Computed values

formula & space group & system & theory & remark & result \\
\hline
Se1 Sn1 Sr1 Te1 & Pmm2 & neutral Sn-on-Te antisite defect, 32-atom cell, chemical potentials of the pure elements & PBEsol & doubtful & formation energy 2.62 eV \\
monoclinic aluminum niobate & - & (001) facet, 18.5 Å thick film & r2SCAN & - & electron affinity 3.50 eV \\